{"formula": "an extra N atom in amorphous Al60Ti40", "case": "in one cell, at the most stable site, with nearby atoms Al 1.99, Ti 2.03, Ti 2.03, Al 2.05, Ti 2.21, Ti 2.26 Å away", "xc": "DFT-r2SCAN", "remark": "a learned potential made the glass", "net Bader charge of the nitrogen atom [e]": -2.21, "approximate V̄_N per atom [Å³]": 0.4, "change in the cell's magnetic moment on adding N [μ_B]": -1.58, "largest displacement of any host atom (here Ti) [Å]": 0.23}
{"formula": "GaN", "case": "platinum interstitial, charge +4", "xc": "DFT-r2SCAN", "Bader charge on a single N atom at 2.1 Å from the defect centre [e]": -1.35, "N Bader charge averaged over 4 atoms located 2.2 Å from the center of the defect [e]": -1.46, "Bader charge on a single N atom at 2.4 Å from the defect centre [e]": -1.50, "Ga Bader charge averaged over 3 atoms located 2.4 Å from the center of the defect [e]": 1.60, "Ga Bader charge averaged over 2 atoms located 2.8 Å from the center of the defect [e]": 1.62, "Bader charge on a single Ga atom at 2.9 Å from the defect centre [e]": 1.62}
{"formula": "β-Si3N4", "sg": "P63/m", "case": "Hf on Si's site next to Mg on Si's site, charge 0, atom: N with 1 Si at 1.65 Å, 1 Hf at 1.87 Å and 1 Mg at 1.92 Å, 1.9 Å from the defect", "xc": "DFT-r2SCAN", "net Bader charge on N in the ground state [e]": -1.91, "Δq_Bader(N) relative to the pristine bulk [e]": 0.40}
{"formula": "pristine GaAs(110)", "case": "N atom (in N2, which has no bond to the surface; bonded to N; one of 2 alike) of reacted N2O (split into N2 (with no bond to the surface) and O (on Ga)), coverage 0.74 per nm²", "xc": "r2SCAN on r2SCAN+rVV10 geometries", "remark": "other products may be lower", "net Bader charge of the nitrogen atom in the ground state [e]": -0.30}